Simulation summary

gas-phase dissociative ionization e⁻ + CuH(hfac) → CuH + hfac⁺ (rearranged) + 2 e⁻, hfac: hexafluoroacetylacetonato | B2GP-PLYP-D3(BJ)//ωB97X-D3(BJ) (remark: not checked against measurements) | thermochemical threshold Eth(0 K) 12.36 eV
V_N–F complex near the Si(001)/Si3N4 interface, 0.1 Å on the silicon side of interface no. 1 | HSE (remark: one site in one model; not checked against measurements) | F binding energy at fixed charge state q = +1 (free-atom reference, positive = bound) 5.42 eV | F binding energy at fixed charge state q = 0 (free-atom reference, positive = bound) 5.68 eV | E_bind (isolated F atom reference, EF = E_VBM(Si), > 0 if bound) 5.46 eV | dissociation energy to release a free F atom with the Fermi level at midgap of Si (positive if bound) 5.68 eV | BE relative to gas-phase atomic F (EC − EF = 0 in Si, positive = favorable binding) 5.36 eV
β-Si3N4, V_{N}–Si_{N} complex, N sites with 3 Si ligands, mean bond length 1.73 Å, and 3 Si ligands, mean bond length 1.74 Å, net spin moment 0 μB when the charge is +2 and 1 μB when it is +1, metastable geometry at charge +2 | r²SCAN (remark: from an extrapolated curve; such barriers missed their lab check, and real ones can be far lower) | classical electron capture barrier at charge +2 from the configuration coordinate diagram 2.15 eV
gas-phase reaction Mg(NiPr2)2 → MgH(NiPr2) + iPrN=CMe2 | r2SCAN-D4//PBE0-D3(BJ) (remark: not checked against measurements; the saddle lies below the separated products) | enthalpy of activation at 298 K (one step) 102.6 kJ mol⁻¹
the gas-phase ion-pair formation e⁻ + WBr3 → WBr2⁺ + Br⁻ + e⁻ | r2SCAN-D4//ωB97X-D3(BJ) (remark: not checked against measurements) | thermochemical threshold Eth(0 K) 8.32 eV
cubic InAs (No. 216), point defect Ru_{In} | DD-RSH-CAM (remark: spin-orbit coupling matters here, and is left out; less sure for a partly filled d or f shell; a lower state may be missing; this method missed its lab check) | trap level Et − Ev (0/1+) 0.50 eV | donor ionization energy (0/1+) 0.03 eV
wurtzite AlN with 16.7% Mg and 16.7% Ti on the cation sublattice, (0001) film, 0% epitaxial strain, one Al32Mg8Ti8N48 SQS supercell | DFT-LDA (remark: not checked against measurements) | lattice parameter a 3.168 angstrom | unit-cell parameter c 4.959 angstrom
Hf0.5Zr0.5O2 in the polar orthorhombic Pca2_1 phase, film constrained in plane to the (001) net of the polar phase, biaxially strained by -2%, own lowest-energy orientation, alloy modeled by one Hf16Zr16O64 SQS | HSE06 on r2SCAN+rVV10 geometries (remark: not checked against measurements) | total energy relative to the ferroelectric orthorhombic (Pca2_1) film -27.1 meV per formula unit